Relaxed structures from a DFT study of a neutral Sb atom on N's site in H-covered GaN(0001)-2×2 with N adatoms

They can include metastable forms and reference structures, such as a clean host or a free molecule. Learned potentials proposed many of the starting structures, and made any amorphous part.

A slab (B3F9Ga60H15N62Sb), relaxed in r2SCAN+rVV10 with the first 45 atoms held:
150
Lattice="11.0051 0 0 -5.5026 9.5307 0 0 0 27.5" pbc="T T F"
F 0.544 0.077 6
F 2.546 1.078 6
F 7.915 2.021 6
F 6.047 3.254 6
F 8.049 4.255 6
F 2.412 5.198 6
F 0.545 6.431 6
F 2.546 7.432 6
F -3.091 8.375 6
B 1.834 0 6.457
B 7.337 3.177 6.457
B 1.834 6.354 6.457
H 7.337 0 6.987
H -0.917 1.588 6.987
H 4.586 1.588 6.987
H 1.834 3.177 6.987
H -0.917 4.765 6.987
H 4.585 4.765 6.987
H -3.668 6.354 6.987
H -0.917 7.942 6.987
H 4.585 7.942 6.987
N 1.834 0 7.997
N 7.337 0 7.997
N -0.917 1.588 7.997
N 4.586 1.588 7.997
N 1.834 3.177 7.997
N 7.337 3.177 7.997
N -0.917 4.765 7.997
N 4.585 4.765 7.997
N -3.668 6.354 7.997
N 1.834 6.354 7.997
N -0.917 7.942 7.997
N 4.585 7.942 7.997
Ga 3.668 0 8.635
Ga 9.171 0 8.635
Ga 0.917 1.588 8.635
Ga 6.42 1.588 8.635
Ga -1.834 3.177 8.635
Ga 3.668 3.177 8.635
Ga 0.917 4.765 8.635
Ga 6.42 4.765 8.635
Ga -1.834 6.354 8.635
Ga 3.668 6.354 8.635
Ga -4.585 7.942 8.635
Ga 0.917 7.942 8.635
N 3.676 0 10.576
N 9.172 0 10.568
N 0.915 1.597 10.583
N 6.416 1.582 10.576
N -1.828 3.178 10.576
N 3.668 3.178 10.568
N 0.915 4.759 10.576
N 6.413 4.771 10.583
N -1.834 6.353 10.568
N 3.674 6.353 10.576
N 0.915 7.945 10.583
N 6.416 7.937 10.576
Ga 7.337 0.002 11.229
Ga -0.919 1.59 11.229
Ga 4.585 1.59 11.225
Ga 1.836 3.183 11.235
Ga 7.338 3.174 11.212
Ga -0.913 4.764 11.225
Ga 4.579 4.767 11.235
Ga 1.838 6.348 11.219
Ga -3.669 6.356 11.229
Ga -0.919 7.943 11.229
Ga 4.585 7.939 11.225
Ga -3.666 9.529 11.212
N 7.343 0.004 13.169
N 4.582 1.594 13.163
N 10.081 1.589 13.17
N 1.844 3.191 13.178
N 7.338 3.171 13.161
N -0.913 4.766 13.163
N 4.569 4.764 13.178
N 1.842 6.339 13.17
N -3.666 6.36 13.17
N -0.924 7.939 13.17
N 4.583 7.939 13.163
N -3.663 9.526 13.161
Ga 3.675 0.009 13.815
Ga 0.923 1.595 13.784
Ga 6.409 1.587 13.815
Ga -1.832 3.188 13.815
Ga 3.674 3.167 13.846
Ga 0.907 4.767 13.841
Ga 6.412 4.764 13.784
Ga -1.83 6.342 13.82
Ga 3.672 6.363 13.841
Ga 0.923 7.933 13.784
Ga 6.409 7.946 13.815
Ga 3.677 9.522 13.82
N 0.927 1.605 15.702
N 6.4 4.765 15.702
N 0.927 7.925 15.702
N 3.686 0.012 15.763
N 6.4 1.579 15.763
N -1.833 3.199 15.763
N 3.682 3.153 15.804
N 0.89 4.765 15.801
N -1.832 6.332 15.766
N 3.682 6.378 15.801
N 6.4 7.952 15.763
N 3.687 9.518 15.766
Ga 1.832 0.024 16.353
Ga -0.894 1.599 16.353
Ga 1.83 3.17 16.412
Ga 7.317 3.191 16.353
Ga 4.594 4.766 16.412
Ga 7.316 6.339 16.353
Ga 1.83 6.361 16.412
Ga -0.894 7.932 16.353
Ga 1.831 9.506 16.353
Ga 4.597 1.568 16.504
Ga -0.94 4.765 16.504
Ga 4.597 7.962 16.504
N 1.832 0.059 18.252
N -0.865 1.616 18.252
N 1.831 3.172 18.334
N 7.287 3.208 18.252
N 4.591 4.766 18.334
N 7.287 6.322 18.252
N 1.832 6.358 18.334
N -0.865 7.915 18.252
N 1.832 9.472 18.252
N 4.622 1.525 18.635
N -0.99 4.765 18.635
N 4.622 8.005 18.635
Ga 9.103 0.166 19.012
Ga 0.92 1.593 19.02
Ga 6.598 1.564 19.013
Ga 9.061 3.035 19.013
Ga 6.414 4.765 19.02
Ga -1.944 6.496 19.012
Ga 0.92 7.938 19.019
Ga -4.407 7.967 19.013
Ga -1.902 9.364 19.013
Ga 3.659 3.194 19.057
Ga 0.937 4.765 19.059
Ga 3.658 6.337 19.058
N 8.254 1.588 20.23
N -2.751 7.942 20.23
H 0.874 1.513 20.588
H 6.506 4.765 20.588
H 0.874 8.017 20.588
Sb 2.752 4.765 21.056
H 8.254 1.588 21.246
H -2.751 7.942 21.246
H 2.749 4.767 22.75

A slab (B3F9Ga60H15N62Sb), relaxed in r2SCAN+rVV10 with the first 45 atoms held:
150
Lattice="11.0051 0 0 -5.5026 9.5307 0 0 0 27.5" pbc="T T F"
F 0.544 0.077 6
F 2.546 1.078 6
F 7.915 2.021 6
F 6.047 3.254 6
F 8.049 4.255 6
F 2.412 5.198 6
F 0.545 6.431 6
F 2.546 7.432 6
F -3.091 8.375 6
B 1.834 0 6.457
B 7.337 3.177 6.457
B 1.834 6.354 6.457
H 7.337 0 6.987
H -0.917 1.588 6.987
H 4.586 1.588 6.987
H 1.834 3.177 6.987
H -0.917 4.765 6.987
H 4.585 4.765 6.987
H -3.668 6.354 6.987
H -0.917 7.942 6.987
H 4.585 7.942 6.987
N 1.834 0 7.997
N 7.337 0 7.997
N -0.917 1.588 7.997
N 4.586 1.588 7.997
N 1.834 3.177 7.997
N 7.337 3.177 7.997
N -0.917 4.765 7.997
N 4.585 4.765 7.997
N -3.668 6.354 7.997
N 1.834 6.354 7.997
N -0.917 7.942 7.997
N 4.585 7.942 7.997
Ga 3.668 0 8.635
Ga 9.171 0 8.635
Ga 0.917 1.588 8.635
Ga 6.42 1.588 8.635
Ga -1.834 3.177 8.635
Ga 3.668 3.177 8.635
Ga 0.917 4.765 8.635
Ga 6.42 4.765 8.635
Ga -1.834 6.354 8.635
Ga 3.668 6.354 8.635
Ga -4.585 7.942 8.635
Ga 0.917 7.942 8.635
N 3.675 0.001 10.58
N 9.175 0.001 10.568
N 0.91 1.594 10.58
N 6.416 1.583 10.58
N -1.824 3.176 10.576
N 3.669 3.176 10.572
N 0.913 4.764 10.576
N 6.418 4.774 10.58
N -1.837 6.351 10.568
N 3.672 6.357 10.576
N 0.915 7.945 10.58
N 6.416 7.932 10.576
Ga 4.586 1.587 11.23
Ga 10.085 1.59 11.243
Ga 1.827 3.182 11.223
Ga 7.344 3.179 11.207
Ga -0.916 4.764 11.23
Ga 4.585 4.774 11.223
Ga -3.668 6.357 11.243
Ga 1.836 6.351 11.227
Ga -0.918 7.936 11.223
Ga 4.586 7.941 11.23
Ga -3.674 9.526 11.207
Ga 1.84 9.528 11.223
N 4.585 1.589 13.19
N 10.083 1.587 13.187
N 1.828 3.188 13.16
N 7.351 3.178 13.151
N -0.918 4.766 13.164
N 4.579 4.777 13.16
N -3.665 6.357 13.187
N 1.836 6.35 13.178
N -0.924 7.929 13.16
N 4.585 7.943 13.164
N -3.676 9.519 13.151
N 1.849 9.53 13.16
Ga 0.929 1.587 13.803
Ga 6.454 1.59 13.779
Ga -1.828 3.192 13.839
Ga 3.651 3.206 13.785
Ga 0.901 4.766 13.839
Ga 6.415 4.754 13.803
Ga -1.825 6.339 13.843
Ga 3.676 6.368 13.839
Ga 6.403 7.944 13.839
Ga 0.912 7.951 13.803
Ga -1.853 9.501 13.779
Ga 3.677 9.515 13.843
N 0.957 1.588 15.717
N 6.4 4.731 15.717
N 0.898 7.976 15.717
N 6.437 1.588 15.751
N -1.828 3.199 15.784
N 3.66 3.191 15.754
N 0.895 4.759 15.784
N -1.818 6.337 15.787
N 3.685 6.37 15.784
N 6.397 7.948 15.784
N -1.843 9.516 15.751
N 3.675 9.508 15.787
Ga 4.586 1.587 16.06
Ga -0.878 1.589 16.349
Ga 7.317 6.32 16.349
Ga 1.815 6.387 16.349
Ga 1.827 0.006 16.444
Ga 1.826 3.17 16.444
Ga 7.335 3.186 16.444
Ga 4.595 4.769 16.443
Ga -0.908 7.939 16.443
Ga 1.832 9.521 16.444
Ga -0.917 4.765 16.531
Ga 4.586 7.942 16.531
N -0.811 1.589 18.221
N 7.283 6.262 18.221
N 1.781 6.445 18.221
N 1.824 3.188 18.345
N 7.351 3.18 18.346
N 4.581 4.78 18.345
N -0.922 7.928 18.345
N -3.678 9.519 18.346
N 1.848 9.528 18.345
N -0.917 4.765 18.672
N 4.585 7.942 18.672
Ga 9.182 0.151 19.036
Ga 0.955 1.589 19.039
Ga 9.182 3.026 19.036
Ga 6.4 4.732 19.039
Ga 1.042 4.851 19.036
Ga 3.531 6.288 19.036
Ga -1.971 6.419 19.036
Ga -4.461 7.857 19.036
Ga 0.898 7.975 19.039
Ga 6.792 1.588 19.368
Ga 3.482 3.5 19.367
Ga -2.021 9.208 19.368
N 8.552 1.588 20.313
N 2.602 5.024 20.313
N -2.901 7.684 20.313
H 0.865 1.588 20.606
H 6.446 4.811 20.606
H 0.943 7.897 20.606
Sb 4.585 1.589 20.719
H 8.6 1.588 21.326
H 2.578 5.065 21.326
H -2.924 7.642 21.326

A slab (B3F9Ga60H15N62Sb), relaxed in r2SCAN+rVV10 with the first 45 atoms held:
150
Lattice="11.0051 0 0 -5.5026 9.5307 0 0 0 27.5" pbc="T T F"
F 0.544 0.077 6
F 2.546 1.078 6
F 7.915 2.021 6
F 6.047 3.254 6
F 8.049 4.255 6
F 2.412 5.198 6
F 0.545 6.431 6
F 2.546 7.432 6
F -3.091 8.375 6
B 1.834 0 6.457
B 7.337 3.177 6.457
B 1.834 6.354 6.457
H 7.337 0 6.987
H -0.917 1.588 6.987
H 4.586 1.588 6.987
H 1.834 3.177 6.987
H -0.917 4.765 6.987
H 4.585 4.765 6.987
H -3.668 6.354 6.987
H -0.917 7.942 6.987
H 4.585 7.942 6.987
N 1.834 0 7.997
N 7.337 0 7.997
N -0.917 1.588 7.997
N 4.586 1.588 7.997
N 1.834 3.177 7.997
N 7.337 3.177 7.997
N -0.917 4.765 7.997
N 4.585 4.765 7.997
N -3.668 6.354 7.997
N 1.834 6.354 7.997
N -0.917 7.942 7.997
N 4.585 7.942 7.997
Ga 3.668 0 8.635
Ga 9.171 0 8.635
Ga 0.917 1.588 8.635
Ga 6.42 1.588 8.635
Ga -1.834 3.177 8.635
Ga 3.668 3.177 8.635
Ga 0.917 4.765 8.635
Ga 6.42 4.765 8.635
Ga -1.834 6.354 8.635
Ga 3.668 6.354 8.635
Ga -4.585 7.942 8.635
Ga 0.917 7.942 8.635
N 3.673 0.004 10.577
N 9.176 0.003 10.567
N 0.915 1.599 10.584
N 6.415 1.587 10.577
N -1.826 3.178 10.576
N 3.666 3.179 10.569
N 0.916 4.756 10.577
N 6.411 4.77 10.584
N -1.835 6.349 10.567
N 3.673 6.349 10.576
N 0.915 7.943 10.582
N 6.418 7.936 10.576
Ga 1.831 0.001 11.213
Ga 7.34 0.004 11.218
Ga -0.917 1.595 11.235
Ga 4.583 1.595 11.229
Ga 1.838 3.182 11.243
Ga 7.343 3.179 11.213
Ga -0.91 4.762 11.229
Ga 4.578 4.763 11.24
Ga 1.837 6.342 11.22
Ga -3.669 6.354 11.23
Ga -0.924 7.942 11.219
Ga 4.584 7.936 11.218
N 4.58 7.932 13.15
N 1.828 0 13.162
N 7.348 0.008 13.152
N -0.919 1.597 13.179
N 4.58 1.603 13.171
N 1.849 3.188 13.19
N 7.35 3.181 13.162
N -0.905 4.763 13.167
N 4.567 4.757 13.185
N 1.838 6.331 13.172
N -3.666 6.355 13.17
N -0.936 7.938 13.155
Ga 0.915 7.938 13.748
Ga 3.667 0.009 13.798
Ga 0.924 1.601 13.805
Ga 6.419 1.596 13.793
Ga -1.824 3.196 13.839
Ga 6.408 4.762 13.791
Ga -1.828 6.335 13.817
Ga 3.671 6.359 13.837
Ga 6.402 7.941 13.808
Ga 3.685 9.518 13.805
Ga 3.668 3.172 13.878
Ga 0.909 4.753 13.861
N 3.667 0.018 15.742
N 0.929 1.614 15.733
N 6.424 1.597 15.732
N 6.393 4.762 15.713
N 0.906 7.945 15.652
N 6.385 7.938 15.748
N 3.702 9.507 15.741
N -1.814 3.216 15.798
N 0.897 4.739 15.828
N -1.827 6.32 15.762
N 3.67 6.368 15.791
N 3.679 3.159 15.866
Ga 1.812 0.009 16.34
Ga 7.319 6.341 16.336
Ga -0.91 7.937 16.317
Ga 1.845 9.509 16.289
Ga -0.901 1.589 16.362
Ga 7.333 3.201 16.363
Ga 4.595 4.796 16.443
Ga 1.802 6.375 16.364
Ga 4.629 1.542 16.452
Ga 1.819 3.157 16.524
Ga 4.58 7.94 16.518
Ga -0.911 4.787 16.575
N 7.295 6.308 18.228
N 1.779 6.524 18.222
N -0.921 7.941 18.204
N -3.703 9.463 18.224
N 1.844 9.51 18.171
N 10.047 1.563 18.251
N 7.317 3.233 18.27
N 4.637 4.856 18.408
N 4.751 1.438 18.555
N 4.586 7.957 18.613
N -0.995 4.863 18.762
Ga 0.859 8.08 18.935
Ga 9.042 0.095 19.021
Ga 6.679 1.559 18.987
Ga 4.085 3.154 18.971
Ga 6.488 4.8 19.049
Ga -1.97 6.53 19.018
Ga -4.451 7.865 19.027
Ga -1.939 9.356 18.994
Ga 9.098 3.056 19.061
Ga 3.499 6.37 19.161
Ga 0.577 0.982 19.261
Sb 1.723 3.1 19.336
Ga 0.923 5.398 19.513
N 8.248 1.554 20.245
N -2.774 7.932 20.236
H 0.695 8.297 20.487
H 0.149 0.239 20.584
H 6.562 4.782 20.619
N 2.45 5.87 20.689
H 8.189 1.519 21.258
H -2.76 7.912 21.251
H 2.42 6.438 21.529

A slab (B3F9Ga60H15N62Sb), relaxed in r2SCAN+rVV10 with the first 45 atoms held:
150
Lattice="11.0051 0 0 -5.5026 9.5307 0 0 0 27.5" pbc="T T F"
F 0.544 0.077 6
F 2.546 1.078 6
F 7.915 2.021 6
F 6.047 3.254 6
F 8.049 4.255 6
F 2.412 5.198 6
F 0.545 6.431 6
F 2.546 7.432 6
F -3.091 8.375 6
B 1.834 0 6.457
B 7.337 3.177 6.457
B 1.834 6.354 6.457
H 7.337 0 6.987
H -0.917 1.588 6.987
H 4.586 1.588 6.987
H 1.834 3.177 6.987
H -0.917 4.765 6.987
H 4.585 4.765 6.987
H -3.668 6.354 6.987
H -0.917 7.942 6.987
H 4.585 7.942 6.987
N 1.834 0 7.997
N 7.337 0 7.997
N -0.917 1.588 7.997
N 4.586 1.588 7.997
N 1.834 3.177 7.997
N 7.337 3.177 7.997
N -0.917 4.765 7.997
N 4.585 4.765 7.997
N -3.668 6.354 7.997
N 1.834 6.354 7.997
N -0.917 7.942 7.997
N 4.585 7.942 7.997
Ga 3.668 0 8.635
Ga 9.171 0 8.635
Ga 0.917 1.588 8.635
Ga 6.42 1.588 8.635
Ga -1.834 3.177 8.635
Ga 3.668 3.177 8.635
Ga 0.917 4.765 8.635
Ga 6.42 4.765 8.635
Ga -1.834 6.354 8.635
Ga 3.668 6.354 8.635
Ga -4.585 7.942 8.635
Ga 0.917 7.942 8.635
N 9.171 0 10.576
N 0.9 1.577 10.575
N 6.441 1.579 10.566
N -1.83 3.178 10.586
N 3.669 3.177 10.576
N 0.901 4.778 10.568
N 6.438 4.774 10.575
N -1.834 6.354 10.576
N 3.666 6.375 10.568
N 0.915 7.945 10.594
N 6.417 7.939 10.586
N -1.837 9.508 10.566
Ga 4.611 1.545 11.167
Ga 10.076 1.59 11.249
Ga 1.789 3.18 11.178
Ga 7.337 3.173 11.238
Ga -0.924 4.764 11.243
Ga 4.605 4.807 11.178
Ga 1.837 6.348 11.24
Ga -3.664 6.365 11.249
Ga -0.917 7.936 11.249
Ga 4.59 7.948 11.243
Ga -3.665 9.528 11.238
Ga 1.839 9.527 11.249
N 4.622 1.525 13.077
N 1.773 3.188 13.097
N 4.607 4.824 13.097
N 1.851 0.009 13.202
N 10.066 1.594 13.195
N 7.321 3.167 13.202
N -0.928 4.763 13.186
N 1.849 6.327 13.206
N -3.662 6.375 13.195
N -0.918 7.933 13.195
N 4.593 7.951 13.186
N 1.842 9.526 13.195
Ga 3.675 3.165 13.463
Ga 0.909 1.601 13.822
Ga 6.413 4.779 13.822
Ga 0.926 7.927 13.823
Ga 3.694 0.009 13.867
Ga 6.399 1.571 13.867
Ga 9.157 3.19 13.863
Ga 0.894 4.754 13.868
Ga -1.829 6.344 13.85
Ga 3.69 6.368 13.868
Ga -4.59 7.96 13.863
Ga 3.674 9.522 13.85
N 0.803 1.544 15.748
N 6.515 4.842 15.748
N 0.938 7.906 15.747
N 6.478 1.509 15.832
N 9.142 3.203 15.828
N 0.776 4.808 15.843
N -1.822 6.337 15.802
N 3.702 6.498 15.843
N -4.594 7.98 15.828
N -1.795 9.441 15.832
N 3.677 9.512 15.802
Sb 3.688 3.144 15.86
Ga 1.851 0.05 16.433
Ga 10.017 1.578 16.419
Ga 7.285 3.188 16.433
Ga 1.843 6.338 16.441
Ga -3.624 6.41 16.419
Ga -0.867 7.869 16.424
Ga 1.873 9.451 16.424
Ga 1.432 3.154 16.6
Ga -1.007 4.785 16.575
Ga 4.806 5.104 16.6
Ga 4.613 8.031 16.575
Ga 4.781 1.25 16.812
N 1.83 0.055 18.344
N -0.898 1.597 18.324
N 7.292 3.208 18.344
N 7.32 6.341 18.324
N 1.82 6.378 18.347
N -0.872 7.941 18.338
N 1.813 9.491 18.338
N 1.702 3.138 18.497
N 4.685 4.86 18.498
N -0.951 4.783 18.796
N 4.587 7.981 18.796
N 4.62 1.528 18.924
Ga 9.085 0.154 19.12
Ga 9.077 3.043 19.103
Ga 3.568 3.35 19.097
Ga -1.925 6.505 19.12
Ga 0.919 7.938 19.073
Ga -4.423 7.957 19.103
Ga 0.862 1.535 19.15
Ga 6.609 1.582 19.179
Ga 1.046 4.803 19.197
Ga 6.494 4.786 19.15
Ga 3.571 6.261 19.197
Ga -1.923 9.363 19.179
N 8.27 1.592 20.34
N -2.762 7.93 20.34
N 2.722 4.817 20.378
H 0.777 1.384 20.714
H 6.668 4.784 20.714
H 0.925 7.929 20.651
H 8.279 1.592 21.355
H 2.74 4.785 21.394
H -2.767 7.923 21.355

A slab (B3F9Ga60H15N62Sb), relaxed in r2SCAN+rVV10 with the first 45 atoms held:
150
Lattice="11.0051 0 0 -5.5026 9.5307 0 0 0 27.5" pbc="T T F"
F 0.544 0.077 6
F 2.546 1.078 6
F 7.915 2.021 6
F 6.047 3.254 6
F 8.049 4.255 6
F 2.412 5.198 6
F 0.545 6.431 6
F 2.546 7.432 6
F -3.091 8.375 6
B 1.834 0 6.457
B 7.337 3.177 6.457
B 1.834 6.354 6.457
H 7.337 0 6.987
H -0.917 1.588 6.987
H 4.586 1.588 6.987
H 1.834 3.177 6.987
H -0.917 4.765 6.987
H 4.585 4.765 6.987
H -3.668 6.354 6.987
H -0.917 7.942 6.987
H 4.585 7.942 6.987
N 1.834 0 7.997
N 7.337 0 7.997
N -0.917 1.588 7.997
N 4.586 1.588 7.997
N 1.834 3.177 7.997
N 7.337 3.177 7.997
N -0.917 4.765 7.997
N 4.585 4.765 7.997
N -3.668 6.354 7.997
N 1.834 6.354 7.997
N -0.917 7.942 7.997
N 4.585 7.942 7.997
Ga 3.668 0 8.635
Ga 9.171 0 8.635
Ga 0.917 1.588 8.635
Ga 6.42 1.588 8.635
Ga -1.834 3.177 8.635
Ga 3.668 3.177 8.635
Ga 0.917 4.765 8.635
Ga 6.42 4.765 8.635
Ga -1.834 6.354 8.635
Ga 3.668 6.354 8.635
Ga -4.585 7.942 8.635
Ga 0.917 7.942 8.635
N 0.914 1.594 10.596
N 6.416 1.583 10.589
N -1.844 3.201 10.566
N 3.696 3.18 10.558
N 0.902 4.785 10.565
N 6.416 4.771 10.594
N -1.834 6.354 10.58
N 3.675 6.354 10.589
N 0.914 7.948 10.594
N 6.405 7.911 10.565
N -1.799 9.528 10.565
N 3.652 9.508 10.558
Ga -3.637 9.477 11.146
Ga 10.026 1.59 11.164
Ga 1.864 3.231 11.164
Ga 7.33 3.174 11.238
Ga 1.84 6.358 11.238
Ga 7.328 0.003 11.254
Ga 4.587 1.587 11.251
Ga -0.917 4.765 11.251
Ga 4.587 4.774 11.254
Ga -3.664 6.349 11.254
Ga -0.916 7.936 11.254
Ga 4.586 7.94 11.251
N 9.997 1.586 13.076
N 1.882 3.255 13.076
N -3.622 9.45 13.066
N 7.332 0.011 13.203
N 4.568 1.589 13.205
N 7.33 3.165 13.194
N -0.909 4.751 13.205
N 4.579 4.775 13.203
N -3.653 6.353 13.203
N 1.848 6.353 13.194
N -0.924 7.929 13.203
N 4.594 7.958 13.205
Ga 0.919 1.586 13.35
Ga 6.421 4.763 13.818
Ga 0.918 7.94 13.818
Ga 9.169 0.004 13.87
Ga 6.395 1.589 13.871
Ga 3.666 3.18 13.87
Ga 9.168 3.172 13.865
Ga 0.924 4.766 13.865
Ga -1.821 6.331 13.876
Ga 3.68 6.375 13.871
Ga -4.579 7.944 13.865
Ga -1.839 9.526 13.865
Sb 0.918 1.587 15.707
N 6.42 4.764 15.735
N 0.918 7.941 15.735
N 6.366 1.588 15.839
N 3.779 3.231 15.844
N 9.068 3.244 15.841
N 0.91 4.888 15.841
N -1.807 6.306 15.842
N 3.696 6.4 15.839
N 6.413 7.819 15.842
N -1.724 9.475 15.841
N 3.566 9.462 15.844
Ga 7.245 3.206 16.45
Ga 4.658 4.829 16.449
Ga 7.356 6.258 16.449
Ga 1.854 6.448 16.45
Ga -0.844 7.878 16.449
Ga 1.742 9.5 16.449
Ga 4.556 1.587 16.578
Ga 9.729 1.588 16.594
Ga 2.014 3.487 16.594
Ga -0.902 4.739 16.578
Ga 4.601 7.967 16.579
Ga -3.488 9.218 16.595
N 7.297 3.207 18.359
N 4.633 4.784 18.359
N 7.33 6.303 18.359
N 1.828 6.403 18.359
N -0.87 7.923 18.359
N 1.794 9.499 18.359
N 10.063 1.588 18.465
N 1.847 3.198 18.465
N -3.655 9.508 18.466
N 4.572 1.588 18.836
N -0.91 4.752 18.836
N 4.593 7.954 18.836
Ga 0.917 1.588 19.06
Ga 6.554 1.588 19.144
Ga 6.42 4.765 19.105
Ga 3.602 6.237 19.144
Ga -1.901 6.469 19.144
Ga 0.917 7.942 19.105
Ga 9.046 0.128 19.205
Ga 9.046 3.048 19.206
Ga 3.62 3.349 19.205
Ga 1.091 4.808 19.206
Ga -4.411 7.898 19.206
Ga -1.883 9.358 19.206
N 8.158 1.588 20.399
N 2.8 4.848 20.399
N -2.703 7.858 20.399
H 0.917 1.588 20.644
H 6.42 4.765 20.681
H 0.918 7.941 20.681
H 8.102 1.588 21.414
H 2.828 4.896 21.414
H -2.674 7.809 21.414

A slab (B3F9Ga60H15N62Sb), relaxed in r2SCAN+rVV10 with the first 45 atoms held:
150
Lattice="11.0051 0 0 -5.5026 9.5307 0 0 0 27.5" pbc="T T F"
F 0.544 0.077 6
F 2.546 1.078 6
F 7.915 2.021 6
F 6.047 3.254 6
F 8.049 4.255 6
F 2.412 5.198 6
F 0.545 6.431 6
F 2.546 7.432 6
F -3.091 8.375 6
B 1.834 0 6.457
B 7.337 3.177 6.457
B 1.834 6.354 6.457
H 7.337 0 6.987
H -0.917 1.588 6.987
H 4.586 1.588 6.987
H 1.834 3.177 6.987
H -0.917 4.765 6.987
H 4.585 4.765 6.987
H -3.668 6.354 6.987
H -0.917 7.942 6.987
H 4.585 7.942 6.987
N 1.834 0 7.997
N 7.337 0 7.997
N -0.917 1.588 7.997
N 4.586 1.588 7.997
N 1.834 3.177 7.997
N 7.337 3.177 7.997
N -0.917 4.765 7.997
N 4.585 4.765 7.997
N -3.668 6.354 7.997
N 1.834 6.354 7.997
N -0.917 7.942 7.997
N 4.585 7.942 7.997
Ga 3.668 0 8.635
Ga 9.171 0 8.635
Ga 0.917 1.588 8.635
Ga 6.42 1.588 8.635
Ga -1.834 3.177 8.635
Ga 3.668 3.177 8.635
Ga 0.917 4.765 8.635
Ga 6.42 4.765 8.635
Ga -1.834 6.354 8.635
Ga 3.668 6.354 8.635
Ga -4.585 7.942 8.635
Ga 0.917 7.942 8.635
N 6.482 1.579 10.53
N 3.637 3.231 10.523
N -1.858 9.473 10.53
N 9.184 0.002 10.582
N 0.931 1.592 10.613
N -1.815 3.171 10.59
N 0.912 4.771 10.59
N 6.409 4.755 10.613
N -1.843 6.344 10.582
N 3.666 6.361 10.59
N 6.415 7.922 10.59
N 0.907 7.959 10.613
Ga 4.587 1.586 10.91
Ga -0.916 4.763 11.244
Ga 4.587 7.94 11.244
Ga 7.356 0.004 11.271
Ga -0.907 1.588 11.267
Ga 1.829 3.195 11.271
Ga 7.357 3.169 11.255
Ga 4.572 4.779 11.271
Ga 7.332 6.345 11.267
Ga 1.831 6.359 11.251
Ga -0.93 7.928 11.271
Ga -3.671 9.509 11.255
N -0.894 1.586 13.228
N 7.462 3.217 13.223
N 1.738 3.263 13.231
N -0.917 4.765 13.189
N 4.559 4.892 13.231
N 7.327 6.333 13.228
N 1.823 6.372 13.22
N -0.943 7.811 13.231
N 4.586 7.942 13.189
N -3.766 9.442 13.223
N 1.96 9.488 13.231
Sb 4.585 1.589 13.26
Ga 0.95 1.586 13.855
Ga -1.742 3.202 13.897
Ga 6.406 4.736 13.855
Ga 0.849 4.833 13.897
Ga -1.857 6.259 13.901
Ga 3.643 6.447 13.897
Ga 6.352 7.875 13.897
Ga 0.903 7.966 13.855
Ga 3.762 9.503 13.901
Ga 6.807 1.589 14.046
Ga -2.028 9.195 14.046
Ga 3.476 3.511 14.052
N 0.928 1.587 15.784
N 6.416 4.755 15.784
N 0.913 7.949 15.784
N -1.803 3.202 15.865
N 0.88 4.778 15.866
N -1.826 6.313 15.868
N 3.676 6.392 15.866
N 6.383 7.928 15.865
N 3.7 9.504 15.868
N 6.483 1.587 15.976
N 3.638 3.23 15.98
N -1.865 9.475 15.976
Ga 1.783 0.007 16.511
Ga -0.893 1.588 16.464
Ga 1.782 3.168 16.511
Ga 7.357 3.225 16.511
Ga 4.619 4.806 16.512
Ga 7.325 6.332 16.464
Ga 1.823 6.373 16.465
Ga -0.883 7.9 16.511
Ga 1.854 9.481 16.511
Ga 4.586 1.587 16.55
Ga -0.916 4.764 16.634
Ga 4.586 7.941 16.633
N 1.789 0.04 18.407
N -0.881 1.588 18.367
N 1.788 3.135 18.407
N 7.325 3.236 18.407
N 4.644 4.784 18.408
N 7.319 6.322 18.367
N 1.817 6.383 18.368
N -0.858 7.922 18.407
N 1.822 9.47 18.407
N 4.586 1.587 18.799
N -0.916 4.764 18.824
N 4.587 7.942 18.824
Ga 0.894 1.587 19.145
Ga 6.586 1.588 19.132
Ga 3.586 3.32 19.131
Ga 6.432 4.784 19.145
Ga 0.929 7.921 19.145
Ga -1.917 9.386 19.131
Ga 9.095 0.143 19.163
Ga 9.095 3.032 19.164
Ga 1.081 4.77 19.165
Ga 3.582 6.215 19.164
Ga -1.92 6.491 19.163
Ga -4.421 7.935 19.165
N 8.265 1.587 20.367
N 2.747 4.774 20.367
N -2.755 7.931 20.367
H 0.862 1.587 20.719
H 6.449 4.812 20.719
H 0.945 7.893 20.719
H 8.261 1.587 21.383
H 2.75 4.77 21.383
H -2.753 7.935 21.383
